Simulation summary

Crystal & Symmetry & Case & Functional & Remark & Formation energy [eV] \\
\hline
triclinic ordered In$_{0.1}$Al$_{0.9}$Sb & P1 & neutral V$_{\mathrm{Al}}$ (site 3 of 9), 40-site supercell, all Δμ = 0 relative to the elemental phases & DFT-r2SCAN & doubtful & 2.9 \\